Computed values

Crystal & Method & Remark & Terrace hopping barrier, upper terrace [eV] & E$_a$ for hopping along the step foot [eV] & Step-edge crossing barrier for a downward hop, referenced to the adatom at the upper edge [eV] & ΔE$_{ES}$ for the hopping mechanism, E$_{TS}$(descent) − E$_{TS}$(terrace) [eV] & Saddle-point energy for step descent by exchange relative to the terrace-diffusion saddle point [eV] \\
\hline
a single Mg adatom at an A step (with a square microfacet) of Au(111) & RPBE & the same calculation in r2SCAN+rVV10 missed its lab check on barriers; the adatom is metastable, as it's lower once it enters or rearranges the surface & 0.084 & 0.423 & 0.293 & 0.203 & -0.092 \\